Computed values

According to ωB97M-V//ωB97X-D3(BJ), the unimolecular decomposition of the isolated, weakly bound CHFClBr⁻ complex to CHFCl⁻ and atomic Br (remark: not checked against measurements) has a 0 K dissociation energy of 2.57 eV.
According to ωB97M-V//ωB97X-D3(BJ), the gas-phase dissociation SiHMe(OEt)⁺ → SiHMe + OEt⁺ (rearranged) (remark: not checked against measurements) has a 0 K dissociation energy of 3.64 eV.
At the ωB97M-V//ωB97X-D3(BJ) level, the gas-phase dissociation EtCOOH⁺ → CH3CHC(O)OH + H⁺ (parent molecule: propionic acid) (remark: not checked against measurements) shows a 0 K dissociation energy of 7.13 eV.
According to ωB97M-V//ωB97X-D3(BJ), the gas-phase dissociation ZrF2(OH)2⁻ → ZrF(OH)2⁻ + F (remark: not checked against measurements; the ion is at best metastable; a dipole-bound anion wouldn't show in this basis) has a 0 K dissociation energy of 6.11 eV.
According to ωB97M-V//ωB97X-D3(BJ), the gas-phase dissociation BiPh2⁻ → BiPh + Ph⁻ (remark: not checked against measurements) has a 0 K dissociation energy of 2.62 eV.
According to ωB97M-V//ωB97X-D3(BJ), Br⁻ formation from gas-phase AlBrI⁻ by neutral loss of AlI (remark: not checked against measurements) has a 0 K dissociation energy of 1.65 eV.
According to ωB97M-V//ωB97X-D3(BJ), Cl loss from TiCl(OH)$_{3}$⁺ to give Ti(OH)$_{3}$⁺ in the gas phase (remark: not checked against measurements) has a 0 K dissociation energy of 1.03 eV.
According to ωB97M-V//ωB97X-D3(BJ), the gas-phase dissociation Si(iPr)F3⁺ → Si(iPr)F2 + F⁺ (remark: not checked against measurements) has a 0 K dissociation energy of 14.22 eV.